Calculated properties

Calculations on monoclinic ordered Cs0.5Na0.5Mg0.5Cd0.5Sb (space group Cm) with DFT-r2SCAN yield a mixing energy relative to CsNaCd2Sb2 and CsNaMg2Sb2 in the P-3m1 structure of 3.198 meV atom⁻¹.